DFT results

r²SCAN+rVV10 predicts that the reaction Hf(NEtMe)4 → HfC12H32N4(H)* (in which the surface's O-H bond parts, with what it took from the surface in brackets; Hf(NEtMe)4 = tetrakis(ethylmethylamido)hafnium) at a full inhibitor layer of (dimethylamino)trimethylsilane (bound by SiMe3(NMe2) + H* → SiC3H9* + C2H7N; 2.5 per nm²), less one molecule per cell, on amorphous HfO2 with 6.7 OH per nm² (1.19 nm² cell) (remark: not checked against measurements; one patch of a glass that a learned potential made) has a transition-state energy (relative to the separated reactants) of -0.47 eV and a shift of the transition-state energy by the inhibitor (inhibited less uninhibited surface, each at its best site) of 1.14 eV.
ωB97X-D3(BJ) predicts that gaseous Cr(CO)5⁻ (doublet, anion of: pentacarbonylchromium) has a shortest Cr-C distance (center to ligand) of 1.809 Å, a longest Cr-C distance (center to ligand) of 1.874 Å, a smallest C-Cr-C angle of 89 degrees and a largest C-Cr-C angle of 170 degrees.
r²SCAN+rVV10//rev-vdW-DF2 predicts that an adlayer of HCOO on Rh(211) (1.07 nm² cell) (remark: the slab's lower magnetic state isn't used) has a mean formation energy per adsorbate (7.5 per nm², against H2O(g), CH4(g) and H2(g)) of 1.28 eV, a mean formation energy per adsorbate (8.4 per nm², against H2O(g), CH4(g) and H2(g)) of 1.44 eV, a mean formation energy per adsorbate (9.4 per nm², against H2O(g), CH4(g) and H2(g)) of 1.70 eV and a mean formation energy per adsorbate (11.2 per nm², against H2O(g), CH4(g) and H2(g)) of 2.04 eV.
LAK on r²SCAN geometries gives a Zn atom (bonded to 4 O; 3.96 Å from the defect) at interstitial H (charge -1; as a hydroxyl; nearest metals In at 2.4 Å, Zn at 2.5 Å, Zn at 2.6 Å, Zn at 2.8 Å and Zn at 2.9 Å) in amorphous In-Zn-O with In:Zn = 1:3 (remark: such values missed their lab check; a learned potential made the glass; it may ionize in a larger cell; metals trap two of the electrons, and in HSE06 such forms are almost never as stable as charge +1; includes a lasting rearrangement of the glass) a quadrupole coupling C_Q of ⁶⁷Zn of -28.0 MHz.
ωB97M-V//ωB97X-D3(BJ) predicts that gaseous Sb(NMe2)⁻ (anion of: (dimethylamido)antimony) has a ground-state spin multiplicity of 2.
scalar-relativistic r²SCAN gives the Ne–Al pair (neutral atoms, isolated) (lowest-energy state found, with respect to the isolated atoms) (remark: not checked against measurements) an interaction energy (0.4 Å apart) of 633.8 eV, an interaction energy (0.45 Å apart) of 466.1 eV, an interaction energy (0.5 Å apart) of 354.5 eV, an interaction energy (0.6 Å apart) of 225.9 eV, an interaction energy (0.7 Å apart) of 148.8 eV and an interaction energy (0.8 Å apart) of 88.31 eV.
B2GP-PLYP-D3(BJ)//ωB97X-D3(BJ) gives the gas-phase dissociative ionization e⁻ + MgCpBr → MgCp⁺ + Br + 2 e⁻ (remark: not checked against measurements) a thermochemical threshold energy at 0 K of 10.83 eV.
HSE06 on r²SCAN geometries predicts that an O atom (bonded to 1 In and 2 Ga at 1.85 to 2.15 Å) in amorphous In-Ga oxide (In:Ga = 1:1) (defect-free, quenched sample 3) (remark: such values missed their lab check; a learned potential made the glass) has a quadrupole coupling C_Q of ¹⁷O of 4.22 MHz.
CCSD(T)//ωB97X-D3(BJ) gives the gas-phase dissociative ionization e⁻ + BMe3(PH3) → BMe3⁺ + PH3 + 2 e⁻ (remark: not checked against measurements) a thermochemical threshold energy at 0 K of 10.01 eV.
rev-vdW-DF2 gives the step c-[CH(O)CHCH2CH2CHCH](ad) → chd(ad) + O(ad) on the (211) facet of Ir (chd: 1,3-cyclohexadiene) (remark: not checked against measurements) a reaction energy (each species adsorbed separately) of -1.53 eV.
PBE0-D3(BJ)//ωB97X-D3(BJ) predicts that the gas-phase dissociative ionization e⁻ + Si(vinyl)F → Si(vinyl) + F⁺ + 2 e⁻ (remark: not checked against measurements) has a thermochemical threshold energy at 0 K of 23.48 eV.
HSE06 ΔSCF on r²SCAN geometries gives an oxygen–scandium divacancy (V(O)–V(Sc)) in cubic Sc2O3 (charge -1, on the Sc site with 6 O at 2.08 to 2.16 Å, atom: Sc with 6 O at 1.99 to 2.23 Å, 3.1 Å from the defect) (remark: such values missed their lab check, which had only other elements) a core-level Sc 2p binding-energy shift (relative to the same site in the perfect crystal) of -0.80 eV and a core-level Sc 2p binding-energy shift (relative to the mean over Sc's sites in the perfect crystal) of -0.71 eV.
DFT-r2SCAN gives a silicon-site vacancy (V(Si)) in TiSi2 [Cmcm, no. 63] (Wyckoff multiplicity 4, site symmetry m2m, lowest such form found) a relaxation volume (108-site supercell) of -3.2 Å³.
r²SCAN+rVV10//rev-vdW-DF2 gives an adlayer of IrCp on Si-terminated IrSi(011) (axes b < a < c) (1.57 nm² of surface per periodic cell) (remark: not checked against measurements) a mean formation energy per adsorbate (0.6 per nm², against Ir(s), CH4(g) and H2(g)) of 5.08 eV, a mean formation energy per adsorbate (1.3 per nm², against Ir(s), CH4(g) and H2(g)) of 5.08 eV, a mean formation energy per adsorbate (1.9 per nm², against Ir(s), CH4(g) and H2(g)) of 5.09 eV, a mean formation energy per adsorbate (2.5 per nm², against Ir(s), CH4(g) and H2(g)) of 5.07 eV, a mean formation energy per adsorbate (3.2 per nm², against Ir(s), CH4(g) and H2(g)) of 5.45 eV and a mean formation energy per adsorbate (3.8 per nm², against Ir(s), CH4(g) and H2(g)) of 5.84 eV.
r²SCAN+rVV10 predicts that Mo adatom on Pd(2 ML)/Mo(110), pseudomorphic (remark: this method missed its lab check on metal adatoms; a lower site may have been missed; the added element's arrangement is assumed; one such structure, met by chance) has an adsorption energy from the free atom, once it has entered or rearranged the surface of -4.730 eV.
B3LYP-D4/C-PCM predicts that aqueous-phase Si–N bond scission by HF + H3O⁺ in the SiCN model cluster Si(CH3)(NH2)2-NHSiH3 (associative reaction path, 1 M etchant as a preformed complex, 3 added explicit waters) (remark: this method missed its lab check; probably overstates the barrier, as another protonated group would leave first; another path, with a much lower barrier, may be taken instead; ωB97M-V's Si-N barriers are far below those from measured etch rates) has a Gibbs energy rise at 25 °C (between the two points that set ωB97M-V's barrier) of 45.3 kJ/mol.